Simulation summary

## SrAl2S4 in P21/c
an estimate of Eu²⁺'s light (r2SCAN+U ΔSCF and a learned potential's force constants, scaled to measurement) results
estimated energy of the Eu(II) 5d → 4f emission transition: 2.54 eV